HSE run on ZnInGaSe3Te (P1), neutral Ga-on-Te antisite defect (Ga_Te), supercell of 35 atoms (remark: doubtful) finished: calculated widest gap near the Fermi level = 0.793 eV
HSE run on Gd3CuO6 (P-1) finished: largest spin moment on one atom = 6.927 μB
HSE run on CoFe (Pm-3m), (110) surface plane, slab thickness = 9.9 Å finished: calculated band gap = 0.00 eV [observed: bulk CoFe (phase not stated): band gap 0 eV (metallic, no gap)]
r²SCAN-L run on MgPbGeSnSe4 (Imma) finished: calculated band gap = 0.00 eV
r²SCAN run on Ca2Rh4InSb3 (P-4m2), neutral Sb monovacancy (V_Sb) (5-fold site), supercell of 30 atoms finished: density of states within about 0.4 eV of the Fermi level = 0.548 states/eV per atom
r²SCAN run on Pt3Ag7 (Pmm2), (110) surface plane, slab thickness = 9.2 Å (remark: doubtful) finished: density of states within about 0.2 eV of the Fermi level = 0.464 states/eV per atom
r²SCAN run on FeAsSe (P2_1/c), (010) surface plane, slab thickness = 11.6 Å finished: mean distance to the nearest neighbour = 2.296 Å, distance between the film's outermost nuclei = 10.43 Å, shortest distance between two atoms = 2.221 Å
GGA-PBEsol run on FeCo2Pt5Ni2 (P2/m) finished: energy of formation = -0.11 eV per atom
r²SCAN run on K4AuCuAs2 (C2/m), Au-site Cd (Cd_Au), site fraction 1/4 (remark: doubtful: the k-mesh, or the interpolation on it, may be too coarse) finished: mean distance from the doped site to its 2 nearest neighbours = 2.565 Å
OFR2 run on Ca2Pt2Pd2P3 (I-4m2) finished: density of states within about 0.4 eV of the Fermi level = 0.382 states/eV per atom
GGA-PBEsol run on Sc3ZrPd2 (P4/mmm) finished: energy of formation = -0.59 eV per atom
r²SCAN+rVV10 run on K2AuI3Br2 (P-1) (remark: doubtful) finished: mean electron mass = 0.11 electron masses
DFT-LDA run on ZnInAl10 (C2/m) finished: volume = 16.5 Å³ per atom
GGA-PBEsol run on ordered HgSn0.5Si0.5As2 (Fmm2) finished: calculated band gap = 0.00 eV
HSE run on MgHg5SeTe5 (P1), Te-site P (P_Te) (site 2 of 5), site fraction 1/15 (remark: doubtful: it includes the strain energy of another functional's geometry) finished: substitution energy = 1.49 eV
WC run on Au2CuZn4 (R-3m), (0001) surface plane, slab thickness = 13.6 Å finished: density of states within about 0.2 eV of the Fermi level = 0.273 states/eV per atom
r²SCAN run on Sc3RhGaAl2Sn2 (Amm2), (010) surface plane, slab thickness = 17.9 Å finished: mean distance to the nearest neighbour = 2.680 Å, distance between the film's outermost nuclei = 16.44 Å, shortest distance between two atoms = 2.522 Å
GGA-PBEsol run on SrCa2Zn9 (C2/m), Ca-site Na (Na_Ca), site fraction 1/6 finished: density of states within about 0.4 eV of the Fermi level = 0.408 states/eV per atom
r²SCAN+D3(BJ)-ATM run on BiPO4 (Cmcm), (100) surface plane, slab thickness = 7.0 Å finished: electron affinity = 1.92 eV
GGA-PBEsol run on MgLa2Cu2 (P4/mbm), neutral Cu-on-Mg antisite, 30-atom cell finished: density of states within about 0.4 eV of the Fermi level = 0.903 states/eV per atom
HSE run on BaPbZr2O6 (R3) (remark: doubtful) finished: mean electron mass = 4.39 electron masses
GGA-PBEsol run on LaNi4Ge2 (I4/mcm), (101) surface plane, slab thickness = 7.8 Å finished: work function = 3.81 eV
r²SCAN+D3(BJ) run on ordered Ga0.5Al0.5As0.5Sb0.5 (Cm) finished: volume = 20.5 Å³ per atom
DFT-LDA run on ordered Cd0.2Zn0.8S (Imm2), (100) surface plane, slab thickness = 3.8 Å finished: ionization potential = 6.37 eV
HSE run on Cu2CdGeSe2Te2 (C2) (remark: doubtful) finished: calculated widest gap near the Fermi level = 0.766 eV
rVV10 run on 4H-AgI (P6_3mc) finished: mean electron mass = 0.19 electron masses [observed: AgI (phase not stated): electron mass 0.53 m_e (weighted average over directions)]
DFT-LDA run on L12 PtNi3 (Pm-3m), (111) surface, 6.2 Å film finished: net moment = 0.63 μB per atom
PET-OMAD-S (machine-learned potential) run on LaZnAl (P4/nmm), Ga substituting for Al, 1 in 8 finished: substitution energy = -0.20 eV
r²SCAN+rVV10 run on CdAl4P4Se (R3m), Se-site As (As_Se), site fraction 1/4 (remark: doubtful: the moment doesn't fit the electron count, so bands are partly filled on this k-mesh) finished: net spin moment of the cell = 0.778 μB, largest spin moment on one atom = 0.251 μB
HSE06+D3(BJ) run on PtTeSe4 (C2/m) finished: density of states within about 0.4 eV of the Fermi level = 0.240 states/eV per atom
r²SCAN run on TaNi6In (P4/mmm), neutral Ni vacancy (next to 8 Ni and 4 Ta), 32-atom cell finished: mean outward shift of the defect site's first shell of neighbours = -0.024 Å, largest shift of a host atom = 0.057 Å
HSE12 run on Sr4O3F2 (C2/m), (110) surface plane, slab thickness = 10.2 Å finished: ionization potential = 4.58 eV